Q: What does r2SCAN meta-GGA give for Ta3ZrB4 (Pmm2)?
A: The unit-cell parameter a is 3.170 Å, the lattice parameter b is 3.325 Å, the cell length c is 8.922 Å, the D_calc is 11.96 g/cc and the mean NN distance is 2.151 Å.